Calculated properties

| crystal | symmetry | case | method | result | measured |
|---|---|---|---|---|---|
| CuMg2GaSe4 | I-42m, #121 | - | DD-RSH-CAM with spin-orbit coupling | theoretical bandgap energy 2.99 eV | - |
| ZnMnO3 | R-3 | neutral O vacancy | r2SCAN meta-GGA | change in total supercell magnetisation on introducing a vacancy 2 μB | - |
| ordered Mg0.25Zn0.75S | P-43m, #215 | (1 1 0) facet | r2SCAN+rVV10 | semilocal EA 3.53 eV; depth of the valence band maximum below the vacuum level in semilocal DFT 6.46 eV | - |
| Nb2VO6 | P42/mnm, #136 | neutral Vac_O center | r2SCAN meta-GGA | change in total supercell magnetisation on introducing a vacancy 0.00 μB | - |
| Rb2ZrTe3 | P21/c, #14 | - | r2SCAN meta-GGA | formation energy per atom -1.23 eV atom⁻¹ | - |
| MnFe5 | Amm2, #38 | - | r2SCAN meta-GGA | formation energy per atom 0.15 eV atom⁻¹ | - |
| YAgTe2 | P-421m, #113 | - | r2SCAN meta-GGA | mass density 6.27 g/cc; formation energy with respect to competing phases 5 meV/atom; atomisation energy per atom 3.98 eV atom⁻¹ | density 6.45 g/cm³ (tetragonal, AgGdTe2 type, X-ray) |
| Ca2In | Pnma, #62 | (0 1 0) facet | r2SCAN meta-GGA | electron work function 3.21 eV | - |